DFT results

| crystal | space group | case | method | remark | result |
|---|---|---|---|---|---|
| LuInSi2O7 | C2 | - | GGA-PBE | - | hole mass (harmonic mean over directions) 2.738 m_e |
| MnPS₃ | C2/m | - | LDA | doubtful | hole mass (harmonic mean over directions) 1.026 m_e |
| ScInAl2As4 | P3m1 | - | GGA-PBEsol | - | hole mass (harmonic mean over directions) 0.305 m_e |
| SrSc₂HfO₆ | R32 | - | r²SCAN | - | hole mass (harmonic mean over directions) 0.867 m_e |
| SrPbZrTiO₆ | F-43m | (001)-plane biaxial strain: +1.2% | GGA-PBE | doubtful | hole mass (harmonic mean over directions) 1.524 m_e |
| Ta₂O₅ | Pmmn | (010)-plane biaxial strain: -1.5% | GGA-PBE | - | hole mass (harmonic mean over directions) 2.216 m_e; energy relative to the unstrained cell 7.912 meV/atom; mean in-plane stress, positive in tension -6.562 GPa |
| NiZnTi₂O₆ | R3 | uniaxially strained by -1% along [1-100] | GGA-PBEsol | doubtful | hole mass (harmonic mean over directions) 2.180 m_e |
| Mg₃Cd₂Zn₃S₈ | Cmm2 | with the lattice vectors of Mg₃Cd₂Zn₃Se₈ | r²SCAN | - | hole mass (harmonic mean over directions) 0.540 m_e |